First-principles data

DD-PBE0 on HSE06 geometries run on HfO2 in Pca21, vacancy of Hf, charge -1, spin 1/2, about C1 symmetry, nucleus: Hf with 7 O at 2.08 to 2.29 Å, 2.97 Å from the atom with the most spin (remark: the state is in doubt; the electron may be partly the host's own; the isotropic part lacks core polarization) finished: isotropic ¹⁷⁷Hf hyperfine coupling a = 26.6 MHz, axial ¹⁷⁷Hf hyperfine coupling b (A∥ = a + 2b) = 3.92 MHz